Calculated properties

orthorhombic Ba4O8PbSn (Cmmm, no. 65) | LDA (remark: doubtful: it includes the strain energy of another functional's geometry) | mixing energy relative to Ba2PbO4 and Ba2SnO4 in the I4/mmm structure: 0.750 meV/atom